Formula & Space group & System & Theory & Remark & Result \\
\hline
amorphous SiO₂ with 4.1 OH per 100 Å² of surface & - & reaction O-[C3H9Si]* + InMe3 → O-InMe2* + [C3H9Si]Me (InMe3 = trimethylindium) at a full inhibitor layer of (dimethylamino)trimethylsilane (bound by SiMe3(NMe2) + H* → SiC3H9* + C2H7N; 2.8 per nm²), less one molecule per cell,, 1.45 nm² cell & HSE06-D3(BJ)//r2SCAN+rVV10 & not checked against measurements; one patch of a glass that a learned potential made; the slab has a lower form & ETS relative to the separated reactants 1.60 eV; activation energy from the adsorbed state 2.31 eV; ΔE_rxn (separated reactants → adsorbed products) -0.41 eV; net reaction energy with reactants and products at infinite separation 0.24 eV \\
Cu (copper) & Fm3̄m & crystal surface cut parallel to the (7 1̄ 1) plane, unreconstructed, vicinal to (100) & LDA on rescaled PBEsol geometries & not checked against measurements & E_vac − EF 4.83 eV \\
amorphous TiO₂ with 4.1 OH per 100 Å² of surface & - & reaction [C2H3O2]* + MoCl5 → Cl* + [C2H3O2]MoCl4* at a full inhibitor layer of acetic acid (bound by AcOH + OH* → C2H3O2* + H2O; 4.1 per nm²), less one molecule per cell,, 1.46 nm² cell & rev-vdW-DF2//r2SCAN+rVV10 & not checked against measurements; an unconfirmed saddle; one patch of a glass that a learned potential made; other bonds change too & ETS relative to the separated reactants -0.04 eV; activation energy from the adsorbed state 0.99 eV \\
amorphous HfO₂ with 6.7 OH per 100 Å² of surface & - & (2,4-dimethylpentadienyl)(ethylcyclopentadienyl)ruthenium adsorbed, 1.19 nm² cell & ωB97M-V//r2SCAN+rVV10 & not checked against measurements; one patch of a glass that a learned potential made & adsorption energy for molecular (undissociated) adsorption, negative if favourable -1.55 eV \\
InGaZnO₄ in the amorphous state & - & O atom (of a hydroxyl; neighbours Zn at 1.96 Å (which has 4 O), Zn at 2.14 Å (5 O), Ga at 2.30 Å (6 O); H at 0.983 Å; 0.98 Å from the defect) at interstitial H (charge +1; as a hydroxyl; nearest metals Ga at 2.5 Å, Zn at 2.5 Å, Zn at 2.7 Å, Ga at 2.8 Å and Ga at 3.0 Å) & r2SCAN meta-GGA & such values missed their lab check; a learned potential made the glass; includes a lasting rearrangement of the glass & ¹⁷O QCC (C_Q) -4.57 MHz; asymmetry parameter η of the electric field gradient tensor 0.71 \\
GaEt3 adsorbed on Si(111), with one CH3 on each top Si atom & - & coverage 0.87 per nm², intact & rev-vdW-DF2//r2SCAN+rVV10 & not checked against measurements & Ead (negative values indicate attraction to the surface) -0.53 eV \\
trivalent silicon defect bonded to three oxygen atoms near the SiO₂/Si(110) interface in model 2 & - & 3.5 Å into the amorphous SiO2 from interface 1, total charge 0, reaction: Si• + H2 → Si-H + H & r2SCAN + harmonic transition-state theory & one path at one site in one model; only H's modes are counted; no tunnelling; the same calculation in HSE06 missed its lab check & kf,H/kf,D at 125 °C 4.4; kf,H/kf,D at 400 °C 2.8; kr,H/kr,D at 125 °C 2.0; kr,H/kr,D at 400 °C 1.7 \\
clean (001) face of TiSi₂ in the C54 structure & - & B atom (bonded to 4 H and B, and to Ti of the surface) of intact adsorbed B2H6, coverage 0.64 per nm² & r2SCAN on r2SCAN+rVV10 geometries & the thin slab distorts; the surface is metastable, as it has a lower form; at best metastable, as a reacted form is lower & ground-state QTAIM charge of B 1.71 e; final-state partial charge on B from Bader analysis, including the charge of the core hole -0.39 e; number of electrons gained by the adsorbate on core-hole formation from Bader analysis, which overestimates the charge transfer 0.92 \\
the aqueous cleavage of the Si-O bond of Si(CH3)2(OH)-OSiH3 (a cluster model of a low-k organosilicate) by F⁻ & - & 3 further explicit waters, etchant at 1 mol/L, associative path & ωB97M-V/SMD//B3LYP-D4 & this method missed its lab check & gas-phase electronic contribution to the activation free energy at 25 °C -78.4 kJ/mol; continuum solvation contribution to the Gibbs energy of activation at 25 °C 78.2 kJ/mol; zero-point correction to the Gibbs free energy barrier at 25 °C 15.0 kJ/mol; thermal enthalpy contribution to ΔG‡ at 25 °C -5.5 kJ/mol; activation entropy term −TΔS‡ at 25 °C 68.1 kJ/mol \\
bare Ru(0001) & - & reaction [C5H7O2]* + Ru(cymene)(chd) → [C5H7O2]Ru(cymene)* + chd (Ru(cymene)(chd) = (1,3-cyclohexadiene)(p-cymene)ruthenium) at a full inhibitor layer of acetylacetone (enol) (bound by Hacac → C5H7O2* + ½ H2; 2.5 per nm²), less one molecule per cell,, 1.57 nm² cell, gas at 10 Pa & transition-state theory on optB88-vdW//r2SCAN+rVV10 & not checked against measurements; a spectator ligand has slipped on or left its metal; from a constrained structure, not a true saddle; other bonds change too; the true top may be higher; with estimated vibrations & log10 of the net rate per site in s⁻¹ at 150 °C, ignoring competing reactions -2.9; log10 of the net rate per site in s⁻¹ at 250 °C, ignoring competing reactions -2.9; log10 of the net rate per site in s⁻¹ at 350 °C, ignoring competing reactions -2.9 \\
gaseous AsN & - & name: arsenic mononitride & PBE0-D3(BJ)//ωB97X-D3(BJ) & not checked against measurements & E(neutral) − E(anion) with both at the neutral equilibrium geometry 0.44 eV; adiabatic electron affinity EA_ad 0.59 eV; first VDE of the corresponding monoanion 0.68 eV \\
antimony substituted for silicon at the Σ11 (113)[11̄0] symmetrical tilt grain boundary in fluorite-structured NiSi₂ & - & one solute atom per 0.72 nm² & DFT (PBEsol) & not checked against measurements & energy change on moving the solute from a substitutional site in bulk NiSi₂ to the most stable segregation site -1.72 eV \\